Simulation summary

At the PBEsol (partly with r²SCAN force constants) + T-matrix and Boltzmann transport level, the Ru_Si defect in 4H-CSi (4H phase, 1×10^20 cm^-3 neutral defects on hexagonal Si sites, average over crystal directions) (remark: the same calculation in r2SCAN missed its lab check; from a small supercell, whose images affect the defect strongly) shows a 300 K lattice thermal conductivity with phonon MFPs boundary-limited to 20 nm of 25.1 W/m-K, a 300 K lattice thermal conductivity with phonon MFPs boundary-limited to 100 nm of 53.3 W/m-K and a 300 K lattice thermal conductivity with phonon MFPs boundary-limited to 1000 nm of 87.0 W/m-K.